DFT results

Zr(CH3O) adsorbed on Si-terminated ZrSi2(021) (axes c < a < b) by rev-vdW-DF2 => shortest adsorbate-to-substrate Zr–Si bond distance 2.67 Å, shortest zirconium-zirconium bond from adsorbate to surface 3.13 Å, C–H bond length in the adsorbate 1.10 Å, Zr–O bond length in the adsorbate 1.92 Å, C–O bond length in the adsorbate 1.41 Å